Calculated properties

LAK + Boltzmann transport with a constant mean free path gives hexagonal BaZrSe₃ in P6₃/mmc (relaxed using the r2SCAN functional) (remark: the same calculation in r2SCAN missed its lab check; without dispersion, so weakly bound layers or chains may lie too far apart; its Fermi surface is small, so slight doping could change this greatly; it has a gap, or nearly one, in some functional, so may be no metal; the mean Hall coefficient's sign depends on the scattering that is assumed; may not be converged) an ordinary Hall effect (OHE) coefficient in a weak a-axis magnetic field at 295 K (negative for electrons) of -3140 ×10⁻¹⁰ m³/C, a low-field ordinary R_H (295 K, H ∥ c) of -4100 ×10⁻¹⁰ m³/C and a low-field ordinary Hall constant at 295 K, averaged over field directions (positive if hole-like) of -3460 ×10⁻¹⁰ m³/C.